Q: What does LDA give for the (100) surface of TiNbSi4 in Pmma (7.1 Å film)?
A: The WF is 4.52 eV.

Task: estimate the LAK result for a neutral Te-on-Sb antisite in a sheet of Sb2Te3 (35-atom cell).
Answer: WF 4.18 eV